r2SCAN+U run on ZnNiTe3O8 (space group C2, monoclinic) finished: elastic constant (C11) = 92.8 GPa, elastic constant (C12) = 33.8 GPa, elastic constant (C13) = 40.0 GPa, elastic constant (C22) = 112 GPa, elastic constant (C23) = 23.6 GPa, elastic constant (C33) = 99.9 GPa
r²SCAN run on Lu2OsB6 (space group Pbam, orthorhombic) finished: elastic constant (C44) = 202 GPa, elastic constant (C55) = 207 GPa, elastic constant (C66) = 234 GPa